DFT results

clean Si(100)-p(2×2) surface with asymmetric dimers, surface Si atom (bonded to 3 Si, and to Cl of the adsorbate; 0.3 Å below the adsorbate-free surface's top heavy atom; one of 2 alike) beside reacted WOCl4 (split into Cl2OW (on Si) and 2 × Cl (on Si)), adsorbate coverage of 0.85 per nm² / PBEsol ΔSCF on r²SCAN+rVV10 geometries (remark: its lab check passed, but had no case like this; other products may be lower) / Si 2p3/2 XPS binding energy referred to the vacuum level of the surface before adsorption and calibrated to a single measured peak: 105.14 eV / ΔBE(Si 2p3/2) vs. the substrate peak: 0.80 eV